Q: What does r2SCAN give for Ga3Pd4MgCa2 (P-4m2, No. 115)?
A: The resistivity times mean free path along worst axis is 20.3 ×10⁻¹⁶ Ω m².